{"formula": "HfO2-Y2O3-SiO2 glass (molar ratio 72.3:20.5:7.2)", "xc": "r2SCAN meta-GGA", "remark": "a learned potential made the glass", "static dielectric constant": 19.7}
{"formula": "SiO2-Al2O3-Na2O glass (molar ratio 78:18.9:3)", "xc": "r2SCAN meta-GGA", "remark": "a learned potential made the glass", "static dielectric constant": 5.10}